Computed values

Within PW91, a (010)-oriented slab of NiHf (ca. 15 Å thick, outermost hafnium exchanged for zirconium) is found to have a calculated bandgap of 0.00 eV.
Within SevenNet-0 (machine-learned potential), ZnMg$_{3}$KAsO$_{3}$ in Amm2, orthorhombic is found to have a B$_{0}$ of 52 GPa.
A sheet of Sb2SeTe2 in R3m (2 layers) was studied in PBEsol+D3(BJ) (remark: doubtful), where its ionization potential (IP) equals 4.52 eV.
Within HSEsol, GaInCu$_{2}$Se$_{4}$ in I$\bar{4}$2m, tetragonal is found to have a calculated bandgap of 0.77 eV.
Within PBEsol, a (110) slab of tetrataenite (FeNi) (thickness t = 8.9 Å) is found to have a largest single-site spin moment (m$_{max}$) of 2.957 μ_B.
C40 VSi2 in P6222 was studied in PBE, where its density of states within about 0.4 eV of the Fermi energy equals 0.463 states/eV per atom.
Within r²SCAN+rVV10, Ni2GeSi in P21/m is found to have a calculated bandgap of 0.00 eV.
CoFe$_{2}$Mn$_{2}$(010) in Cm, monoclinic (thickness t = 3.6 Å) was studied in PBEsol (remark: doubtful), where its net magnetization equals 1.91 μB per atom.